PET-OMAD-S (machine-learned potential) run on 2H-carborundum, sheared by +3.6% between the [11-20] and [1-100] axes finished: energy relative to the unstrained cell = 7.782 meV/atom, shear stress = 6.676 GPa
PET-OMat-S (machine-learned potential) run on iron disilicide (space group P4/mmm, No. 123), uniaxial strain ∥ [001]: +2%, transverse dimensions constant finished: energy relative to the unstrained cell = 6.896 meV/atom, uniaxial stress, positive in tension = 8.591 GPa
r2SCAN+SOC run on Pb3Sn3S2Se4 (space group C2, No. 5), -1% biaxial strain parallel to (010) finished: energy relative to the unstrained cell = 1.578 meV/atom, mean in-plane stress, positive in tension = -0.938 GPa
DFT (LDA) run on BeLiAs (space group P4/nmm, No. 129), +3% (100) biaxial strain, out-of-plane dimension fixed finished: energy relative to the unstrained cell = 11.19 meV/atom, mean in-plane stress, positive in tension = 4.149 GPa